We ran MACE-MPA-0 (machine-learned potential) on AuCuFe2Sb2 (P-4m2) and found that its ΔEf is 0.19 eV/atom.
We ran PBE+U on KFeHfF7 (Cmcm) and found that its ΔEf is -3.54 eV/atom.
When AgCu2Pb (F-43m) is calculated with PET-MAD-S 1.6 (machine-learned potential), the ΔEf is 0.31 eV/atom.
When Ni2PdCuSn4 (P2/m) is calculated with GGA-PBEsol, the ΔEf is -0.30 eV/atom.
When Lu2CH2 (I-4m2) is calculated with vdW-DF-cx, the ΔEf is -0.20 eV/atom.
When Sr3Cr2O6 (R-3c) is calculated with PBE+U, the ΔEf is -2.79 eV/atom.
We ran rSCAN on LiInFe4O8 (F-43m) (remark: not the ground state; doubtful: it includes the strain energy of another functional's geometry) and found that its ΔEf is -1.71 eV/atom.
We ran SevenNet-l3i5 (machine-learned potential) on Al3BiAs2O12 (C2) and found that its ΔEf is -1.81 eV/atom.
We ran LDA on CSi3O8 (P3m1) and found that its ΔEf is -2.37 eV/atom.
We ran PET-OMat-S (machine-learned potential) on WGeSi (I4mm) and found that its ΔEf is -0.10 eV/atom.
When BiTaS4 (P2/m) is calculated with PET-OMat-S (machine-learned potential) (remark: doubtful: it includes the strain energy of another functional's geometry), the ΔEf is -0.60 eV/atom.
We ran GGA-PBEsol on ordered PbSe0.5S0.5 (P-4m2) and found that its ΔEf is -0.28 eV/atom.